Crystal, Symmetry, System, experimental value, Functional, Result
Cd₂BeTe₃, Cmc2₁, -, -, DD-r2SCANH, optical absorption threshold at 10 per micron 3.450 eV; spectral reflectance at 589 nm 22.53 %; index of refraction at 589 nm 2.807; optical extinction coefficient at a wavelength of 589 nm 0.000; index of refraction at 193 nm 2.104; optical extinction coefficient at a wavelength of 193 nm 2.539
Be₂ZnS₃, Cc, -, -, MS-PBEl, optical absorption threshold at 10 per micron 4.947 eV; spectral reflectance at 589 nm 16.96 %; index of refraction at 589 nm 2.400; optical extinction coefficient at a wavelength of 589 nm 0.000; index of refraction at 193 nm 3.712; optical extinction coefficient at a wavelength of 193 nm 1.519
sulfur(VI) oxide (SO₃), P-42₁c, -, -, r2SCAN+D3(BJ), optical absorption threshold at 10 per micron 7.248 eV; spectral reflectance at 589 nm 6.468 %; index of refraction at 589 nm 1.682; optical extinction coefficient at a wavelength of 589 nm 0.000; index of refraction at 193 nm 2.002; optical extinction coefficient at a wavelength of 193 nm 0.003
CdZn₅GeO₈, Immm, in the Zn₅CdSnO₈ lattice, -, PBEsol, optical absorption threshold at 10 per micron 2.914 eV; spectral reflectance at 589 nm 18.60 %; index of refraction at 589 nm 2.509; optical extinction coefficient at a wavelength of 589 nm 0.131; index of refraction at 193 nm 2.325; optical extinction coefficient at a wavelength of 193 nm 0.791
BaSnO2, Pmmn, -, -, mBEEF, optical absorption threshold at 10 per micron 1.641 eV; spectral reflectance at 589 nm 9.670 %; index of refraction at 589 nm 1.831; optical extinction coefficient at a wavelength of 589 nm 0.305; index of refraction at 193 nm 2.006; optical extinction coefficient at a wavelength of 193 nm 1.028
orthorhombic stannous selenide, Pnma, -, "refractive index 3.595 (long-wavelength limit, n infinity)", r2SCAN+rVV10, optical absorption threshold at 10 per micron 1.563 eV; spectral reflectance at 589 nm 47.64 %; index of refraction at 589 nm 4.826; optical extinction coefficient at a wavelength of 589 nm 1.710; index of refraction at 193 nm 0.972; optical extinction coefficient at a wavelength of 193 nm 2.259
SnZnHf2O6, R3, -, -, rev-vdW-DF2, optical absorption threshold at 10 per micron 3.234 eV; spectral reflectance at 589 nm 15.34 %; index of refraction at 589 nm 2.288; optical extinction coefficient at a wavelength of 589 nm 0.000; index of refraction at 193 nm 1.805; optical extinction coefficient at a wavelength of 193 nm 1.445
cesium hexafluoroiodate(V) (CsIF₆), R-3m, -, -, MS2, optical absorption threshold at 10 per micron 4.033 eV; spectral reflectance at 589 nm 7.109 %; index of refraction at 589 nm 1.727; optical extinction coefficient at a wavelength of 589 nm 0.000; index of refraction at 193 nm 1.962; optical extinction coefficient at a wavelength of 193 nm 0.035
AlB₂P₃, P6₃mc, -, -, MS-B86bl, optical absorption threshold at 10 per micron 3.149 eV; spectral reflectance at 589 nm 29.49 %; index of refraction at 589 nm 3.372; optical extinction coefficient at a wavelength of 589 nm 0.124; index of refraction at 193 nm 2.141; optical extinction coefficient at a wavelength of 193 nm 3.291
ordered In₀.₈Al₀.₂P₀.₈Sb₀.₂, Imm2, +3% (001) biaxial strain, -, MS0, optical absorption threshold at 10 per micron 2.120 eV; spectral reflectance at 589 nm 33.52 %; index of refraction at 589 nm 3.690; index of refraction at 193 nm 1.292; optical extinction coefficient at a wavelength of 193 nm 2.417
SrCuSeF, P4/nmm, -0.75% biaxial strain in the (001) plane, -, r²SCAN, optical absorption threshold at 10 per micron 3.061 eV; spectral reflectance at 589 nm 20.26 %; index of refraction at 589 nm 2.634; optical extinction coefficient at a wavelength of 589 nm 0.091; index of refraction at 193 nm 2.695; optical extinction coefficient at a wavelength of 193 nm 0.993
calcium titanium trioxide (CaTiO₃), P4/mbm, -, "CaTiO3 (perovskite, Pnma): refractive index 2.34 (natural mineral)", r²SCAN, optical absorption threshold at 10 per micron 3.127 eV; spectral reflectance at 589 nm 18.91 %; index of refraction at 589 nm 2.539; optical extinction coefficient at a wavelength of 589 nm 0.000; index of refraction at 193 nm 1.780; optical extinction coefficient at a wavelength of 193 nm 0.919